First-principles data

A15 GeMo₃, W_Mo defect, 1-in-24 replacement
functional: r²SCAN+SOC
density of electronic states g(E) within roughly 0.4 eV on either side of the Fermi level: 0.481 states/eV per atom

Ag₃As₂Ca₃Sb (space group P31m), Zn_Ag defect, 1-in-18 replacement
functional: rev-vdW-DF2
calculated energy gap between occupied and unoccupied states: 0.000 eV

Cu₂S₄SnZn (space group Pmn2₁), O_S defect (site 3 of 3), 1-in-16 replacement
functional: r²SCAN50
calculated energy gap between occupied and unoccupied states: 3.846 eV

9R-BaRuO3 (space group R-3m), Nb substituting for Ru (site 1 of 2), 1 in 6
functional: HSE12
density of electronic states g(E) within roughly 0.4 eV on either side of the Fermi level: 0.236 states/eV per atom

HfInIr₂ (space group I4/mmm)
functional: GGA-PBEsol
θ_D from the mean sound velocity: 324.0 K

Al₃As₃B₅P₅ (space group P3m1), S_P defect (site 1 of 5), 1-in-15 replacement
functional: HSE
calculated energy gap between occupied and unoccupied states: 0.000 eV

CdMn2Br6 (space group P-31m), sheet, 1 layer
functional: r²SCAN+rVV10
electron band mass: 1.31 m_e

HfTa4Nb5 (space group P4/mmm), (101) surface, 12.9 Å film
functional: r²SCAN
density of electronic states g(E) within roughly 0.2 eV on either side of the Fermi level: 1.131 states/eV per atom

D019 Co₃Mo (space group P6₃/mmc), W_Mo defect, 1-in-6 replacement
functional: PBEsol+DMFT
largest screened d-shell local moment in the paramagnetic phase: 0.257 μB
largest instantaneous d-electron local moment: 1.772 μB

BiCdCl₆K (space group P312), neutral Fᵢ defect, simulation box of 27 atoms
functional: DD-r²SCANH
calculated energy gap between occupied and unoccupied states: 4.152 eV
net spin magnetisation per cell: 1 μB
largest atomic spin magnetic moment: 0.419 μB

I₂Se₂Zr (space group C2/m), free-standing 2D crystal, 3-layer slab
functional: HSE06+D3
calculated band gap: 2.08 eV

KZrF5 (space group Immm)
functional: GGA-PBEsol
frequency of the lowest Γ-point optical mode (negative values denote imaginary frequencies): 34.60 cm^-1